First-principles data

* 4H-CSi, Pb_{Si}, 4H polytype, hexagonal (h) Si site, neutral, 1e20 defects/cm³, averaged over directions: PBEsol (partly with r2SCAN force constants) + T-matrix and Boltzmann transport (remark: the same calculation in r2SCAN missed its lab check; from a small supercell, whose images affect the defect strongly) relative decrease in lattice thermal conductivity κL at room temperature 69 %, added lattice thermal resistivity Δ(1/κL) at room temperature 5.3 m K/kW